Calculated properties

a (100)-oriented FeLiP surface (P4/nmm) (d_slab = 5.5 Å) was studied in WC (remark: doubtful), where its DOS near E_F (about ±0.2 eV) equals 0.907 states/eV per atom.
ScMg3 (Pm-3m) was studied in DFT (r2SCAN), where its DOS near E_F (about ±0.2 eV) equals 0.805 states/eV per atom and its average band velocity magnitude at E_F equals 4.804 10⁵ m/s.
A two-dimensional crystal of HfNbSe2Te2 (P2/m) (2 ML) was studied in DFT (PBE), where its DOS near E_F (about ±0.2 eV) equals 0.555 states/eV per atom.
Within DFT (PBEsol), a (110)-oriented CuNiTi surface (I4mm) (d_slab = 4.4 Å) is found to have a DOS near E_F (about ±0.2 eV) of 0.909 states/eV per atom.
Within DFT (PBE), a (010)-oriented AlCo2IrTi2 surface (Amm2) (d_slab = 7.5 Å) is found to have a DOS near E_F (about ±0.2 eV) of 0.811 states/eV per atom.
The (0001) surface of rhombohedral Bi (R-3m) (15.5 Å film) was studied in r²SCAN+D4, where its DOS near E_F (about ±0.2 eV) equals 0.100 states/eV per atom.
Within PBE+D3(BJ), a two-dimensional crystal of NbSTe (R3m) (2 ML) is found to have a DOS near E_F (about ±0.2 eV) of 0.865 states/eV per atom.
Within DFT (PBE), the (0001) face of nickel subsulfide (Ni3S2) (R32) (d_slab = 4.7 Å) is found to have a DOS near E_F (about ±0.2 eV) of 1.272 states/eV per atom.
Within DFT (PBEsol), a (11-20)-oriented AgCo surface (P-6m2) (d_slab = 8.0 Å) is found to have a DOS near E_F (about ±0.2 eV) of 1.062 states/eV per atom, a spin polarization near the Fermi level of -66.84 % and a largest on-site spin moment of 1.773 μ_B.
The (111) surface of L12 TaCo3 (Pm-3m) (10.5 Å film) was studied in DFT (PBEsol), where its DOS near E_F (about ±0.2 eV) equals 1.398 states/eV per atom.
Within r²SCAN+SOC, a (100) film of NbMo5 (about 8 Å thick ({111} on the underlying cubic axes), with Ta for the outermost Mo) is found to have a DOS near E_F (about ±0.2 eV) of 0.893 states/eV per atom.
Within DFT (PBEsol), a (100)-oriented AgLaSb2 surface (P4/nmm) (d_slab = 4.4 Å) is found to have a DOS near E_F (about ±0.2 eV) of 0.414 states/eV per atom.
Within DFT (r2SCAN), a (110)-oriented Al2NiPt surface (Pmmm) (d_slab = 4.2 Å) (remark: doubtful) is found to have a DOS near E_F (about ±0.2 eV) of 0.557 states/eV per atom.
a (0001)-oriented C40 vanadium disilicide surface (P6_422) (d_slab = 6.3 Å) was studied in DFT (PBEsol), where its DOS near E_F (about ±0.2 eV) equals 0.794 states/eV per atom, its spin polarization near the Fermi level equals -6.21 % and its largest on-site spin moment equals 0.902 μ_B.
Within optB86b-vdW, a (001)-oriented Ga2La surface (Imma) (d_slab = 4.2 Å) is found to have a DOS near E_F (about ±0.2 eV) of 1.135 states/eV per atom.
Within DFT (PBE), GeSnC2 (R3m) is found to have a DOS near E_F (about ±0.2 eV) of 0.063 states/eV per atom.
Within DFT (r2SCAN), a (010)-oriented VHfSi4 surface (Amm2) (d_slab = 7.1 Å) is found to have a DOS near E_F (about ±0.2 eV) of 0.354 states/eV per atom.
a (110)-oriented Ti3Hf surface (P4/mmm) (d_slab = 8.5 Å) was studied in DFT (PBE), where its DOS near E_F (about ±0.2 eV) equals 1.614 states/eV per atom.
Within DFT (PBEsol), the (110) face of white tin (tin) (d_slab = 4.1 Å) is found to have a DOS near E_F (about ±0.2 eV) of 0.566 states/eV per atom.
Within r²SCAN+rVV10, a (001)-oriented B11 AgZr surface (d_slab = 19.6 Å) is found to have a DOS near E_F (about ±0.2 eV) of 0.867 states/eV per atom.
Within DFT (PBE), a (110)-oriented SnCu2Au surface (Cmcm) (d_slab = 10.0 Å) (remark: doubtful) is found to have a DOS near E_F (about ±0.2 eV) of 0.372 states/eV per atom.
A two-dimensional crystal of CuCa2O2Br2 (I4/mmm) (layer number N = 1) was studied in RPBE, where its DOS near E_F (about ±0.2 eV) equals 0.120 states/eV per atom.
Within DFT (PBEsol), a (001)-oriented MnP-type tungsten phosphide surface (d_slab = 6.2 Å) is found to have a DOS near E_F (about ±0.2 eV) of 0.779 states/eV per atom.
a (111)-oriented L12 Ga3Lu surface (d_slab = 12.0 Å) was studied in DFT (r2SCAN), where its DOS near E_F (about ±0.2 eV) equals 0.325 states/eV per atom.
Within DFT (PBE), a (10-10) thin film of CuSn (approximately 7 Å thick) (remark: doubtful) is found to have a DOS near E_F (about ±0.2 eV) of 0.610 states/eV per atom.
Within DFT (PBE), the (10-10) surface of NiAs-type VP (P63/mmc) (10.9 Å film) (remark: doubtful) is found to have a DOS near E_F (about ±0.2 eV) of 0.795 states/eV per atom and a largest on-site spin moment of 0.853 μ_B.
Al2AgNi (R3m) was studied in DFT (r2SCAN), where its DOS near E_F (about ±0.2 eV) equals 0.448 states/eV per atom and its average band velocity magnitude at E_F equals 5.625 10⁵ m/s.
Within r²SCAN+rVV10, a (100)-oriented Mo2Ti2CN surface (I-4m2) (d_slab = 8.4 Å) is found to have a DOS near E_F (about ±0.2 eV) of 0.669 states/eV per atom.
a (001)-oriented C49 hafnium disilicide surface (d_slab = 7.3 Å) was studied in DFT (PBEsol), where its DOS near E_F (about ±0.2 eV) equals 0.356 states/eV per atom.
The (001) face of copper disulfide (CuS2) (Pa-3) (d_slab = 5.7 Å) was studied in r²SCAN+rVV10, where its DOS near E_F (about ±0.2 eV) equals 0.809 states/eV per atom.
Within WC, SnSTe (P3m1) is found to have a DOS near E_F (about ±0.2 eV) of 0.325 states/eV per atom.
Within rev-vdW-DF2, FeCl2 (R-3m) is found to have a DOS near E_F (about ±0.2 eV) of 0.806 states/eV per atom, an average band velocity magnitude at E_F of 1.494 10⁵ m/s, a spin polarization near the Fermi level of -100 % and a largest on-site spin moment of 3.498 μ_B. Experimentally, FeCl2 (R-3m) has an ordered moment of 4.4 μB (hexagonal, for Fe, neutron diffraction).